{"formula": "Ge2SiC", "sg": "Pmm2, No. 25", "case": "uniaxial [010] strain of -2%", "xc": "DFT-PBE", "electronic density of states near the Fermi level (within about 0.2 eV) [states/eV per atom]": 0.238, "Fermi velocity averaged over the Fermi surface [10⁵ m/s]": 9.089, "elastic strain energy [meV/atom]": 3.295, "uniaxial stress σ (positive in tension) [GPa]": -3.036}
{"formula": "TaWC2", "sg": "P3m1, No. 156", "case": "uniaxial [1-100] strain of -1.2%", "xc": "DFT-r2SCAN", "electronic density of states near the Fermi level (within about 0.2 eV) [states/eV per atom]": 0.571, "Fermi velocity averaged over the Fermi surface [10⁵ m/s]": 3.639, "uniaxial stress σ (positive in tension) [GPa]": -1.265}
{"formula": "Ti2CN", "sg": "P4/mmm, No. 123", "case": "at a pressure of 4 GPa", "xc": "SevenNet-0 (machine-learned potential)", "softest optical mode frequency at q = 0 (negative if unstable) [cm^-1]": 201.3}
{"formula": "CaMgZn4As4", "sg": "P2/m, No. 10", "xc": "DFT-PBE", "volume [Å3/atom]": 20.8}
{"formula": "CsKTeCl6", "sg": "F-43m", "xc": "HSE06@PBE", "calculated minimum direct energy gap [eV]": 3.670}
{"formula": "MnFe4Co2", "sg": "Fmm2, No. 42", "case": "(001)-plane biaxial strain: +1.6%", "xc": "DFT-PBEsol", "electronic density of states near the Fermi level (within about 0.2 eV) [states/eV per atom]": 1.048, "degree of spin polarisation around E_F [%]": -6.86, "largest atomic spin magnetic moment [Bohr magnetons]": 2.630}
{"formula": "Ta2V3C5", "sg": "P-6m2", "case": "on the lattice of Ta2Nb3C5", "xc": "DFT-PBE", "net magnetization [μ_B/atom]": 0.28}
{"formula": "β-Si3N4", "case": "uniaxial [1-100] strain of -3%", "xc": "DFT-r2SCAN", "average electron effective mass [m₀]": 0.49, "lab value": "Si3N4 (amorphous): electron mass 0.5 m_e (film, approximate value)"}
{"formula": "MnNi6Pt", "sg": "P4/mmm, No. 123", "xc": "MACE-MPA-0 (machine-learned potential)", "G_VRH [GPa]": 92.12, "isotropic Young's modulus in the Voigt–Reuss–Hill (VRH) scheme [GPa]": 238.9, "C11 [GPa]": 279.1, "C12 [GPa]": 159.8, "C13 [GPa]": 155.7, "C33 [GPa]": 264.2}
{"formula": "MnCdZn2O4", "sg": "Pm, No. 6", "xc": "DFT-PBE", "⟨d_NN⟩ (Mn site, 4-fold coordination) [Å]": 2.030}
{"formula": "PtSSe", "case": "2D form", "xc": "DFT-PBE", "CBM depth below vacuum [eV]": 4.40}
{"formula": "Ta4MoC5", "sg": "R-3m, No. 166", "case": "(10-10)-plane biaxial strain: +0.75%", "xc": "CHGNet 0.3.0 (machine-learned potential)", "volume [Å3/atom]": 11.2}